{"compound": "CuAsTe₃ (100)", "space_group": "Cmc2₁, orthorhombic", "system": "8.5 Å thick", "method": "PBEsol", "surface energy [J m-2]": 0.19}
{"compound": "VNbHf₂N₄", "space_group": "Cm, monoclinic", "method": "PBEsol", "V/N [Å3/atom]": 10.6}
{"compound": "CuTi₃", "space_group": "P4/mmm, tetragonal", "method": "HSE06", "electronic DOS in a window of about ±0.4 eV centered on the Fermi energy [states/eV per atom]": 0.649}
{"compound": "Al₃RhS₆ (112̄0)", "space_group": "R3̄, rhombohedral", "system": "6.0 Å thick", "method": "HISS", "electron affinity [eV]": 5.28}
{"compound": "Pd₂Ca₃", "space_group": "R3̄, rhombohedral", "system": "neutral calcium vacancy (4-fold site), 30 atoms per supercell", "method": "rev-vdW-DF2", "electronic DOS in a window of about ±0.4 eV centered on the Fermi energy [states/eV per atom]": 0.442}
{"compound": "CoZrBC", "system": "slab cut parallel to the (100) plane, film thickness ~10 Å, plane indexed on the ordered lattice, Pt replacing the outermost Co atoms", "method": "HSE06", "electronic DOS in a window of about ±0.2 eV centered on the Fermi energy [states/eV per atom]": 0.255}
{"compound": "ZrScS", "space_group": "P4/nmm, tetragonal", "method": "MACE-MPA-0 (machine-learned potential)", "enthalpy of formation [eV/atom]": -1.19}
{"compound": "BaGa3", "space_group": "P63/mmc", "system": "(10-11) surface, 14.5 Å film", "method": "r²SCAN", "surface energy [J m-2]": 0.61}
{"compound": "AlCu₂Ti", "space_group": "P6₃/mmc, hexagonal", "system": "neutral copper vacancy, 32 atoms per supercell", "method": "HSE03", "electronic DOS in a window of about ±0.4 eV centered on the Fermi energy [states/eV per atom]": 0.399}
{"compound": "SnCu₃", "system": "slab cut parallel to the (001) plane, thickness ≈ 10 Å", "method": "r²SCAN", "calculated VBM–CBM gap [eV]": 0.00}
{"compound": "In3Ga3As4Sb2", "space_group": "Pm", "system": "Te substituting for As (site 4 of 4), 1 in 8", "method": "r²SCAN+SOC", "remark": "doubtful: it includes the strain energy of another functional's geometry", "ΔE_sub [eV]": 0.43}
{"compound": "Ga7P3As2Sb2", "space_group": "P1", "system": "neutral Sb vacancy (site 1 of 2), 28-atom cell, from the pure elements", "method": "MS-PBEl", "remark": "doubtful: it includes the strain energy of another functional's geometry", "E_form [eV]": 2.68}